{"compound": "thortveitite-type Sc2Si2O7", "system": "no spin", "method": "DFT-r2SCAN", "mass per unit volume [g/cc]": 3.39, "E_coh [eV atom⁻¹]": 6.83, "experimental value": "Sc2Si2O7 (thortveitite, C2/m): density 3.3 g/cm³"}
{"compound": "Ga4V2O9", "space_group": "C2/m, No. 12", "method": "r²SCAN+U", "average volume per atom [Å^3/atom]": 10.8}
{"compound": "Ba3Ru2O9", "space_group": "R-3c", "method": "DFT-r2SCAN", "magnetization M [μB/atom]": 0.29}
{"compound": "Ba3Te4O11", "space_group": "P-1, No. 2", "method": "r²SCAN+rVV10", "mass per unit volume [g/cc]": 5.60, "energy relative to competing phases [meV/atom]": -12, "E_coh [eV atom⁻¹]": 4.67}
{"compound": "Sm4InS2", "space_group": "Cmcm, No. 63", "method": "r²SCAN+rVV10", "average volume per atom [Å^3/atom]": 26.7}
{"compound": "CoPt3", "space_group": "Pm-3m", "system": "(221) surface", "method": "DFT-r2SCAN", "E_vac − E_F [eV]": 5.08}
{"compound": "Nb2OsB2", "space_group": "P4/mnc", "method": "DFT-r2SCAN", "magnetization M [μB/atom]": 0.00}
{"compound": "Sr2TeF2", "space_group": "I4/mmm, No. 139", "method": "DFT-r2SCAN", "average volume per atom [Å^3/atom]": 22.8}